Calculated properties

* SrRh₆GeAs₃ (P6̄m2), Sn_As defect, 1/9 substitution: hybrid DFT (HSE06) substitutional energy 0.58 eV
* InPd₄Sb₃(100) slab (Imm2), 8.1 Å thick film: DFT (r2SCAN) workfunction 4.63 eV
* In₂CrAlO₆ (R3), F_O defect (site 2 of 2), with 16.7% fluorine: DFT-PBEsol (remark: doubtful: the moment doesn't fit the electron count, so bands are partly filled on this k-mesh) total spin moment m_s of the cell 3.751 Bohr magnetons, highest spin moment of any atom 2.955 Bohr magnetons
* Sc₃Ru₃ZnGa₈ (R3m), near configuration: DFT (r2SCAN) near-Fermi-level density of states (DOS, window half-width ≈ 0.4 eV) 0.358 states/eV per atom
* Pt13Ni3 (Amm2), neutral Ni vacancy (next to 1 Ni and 11 Pt), 32-atom cell: HISS (remark: doubtful: the run may have ended in a false, metastable or unconverged electronic or spin state) near-Fermi-level density of states (DOS, window half-width ≈ 0.4 eV) 0.500 states/eV per atom, spin polarization around the Fermi energy -17.57 %, total spin moment m_s of the cell 17.06 Bohr magnetons, highest spin moment of any atom 1.547 Bohr magnetons
* InAl₇N₈ (Pm), neutral V_N defect (site 5 of 8), supercell size: 32 atoms: DFT (r2SCAN) mean outward displacement of first-shell atoms from the defect site -0.022 Å, maximum host-atom displacement 0.120 Å
* HfV₂Mo₃Si₃ (Amm2): DFT (r2SCAN) average distance from V to its 11 nearest neighbors 2.777 Å
* Ti₂Co(101) slab (I4/mmm), 11.3 Å thick film: DFT-PBEsol near-Fermi-level density of states (DOS, window half-width ≈ 0.2 eV) 1.050 states/eV per atom, highest spin moment of any atom 0.000 Bohr magnetons, spin polarization around the Fermi energy 0.25 %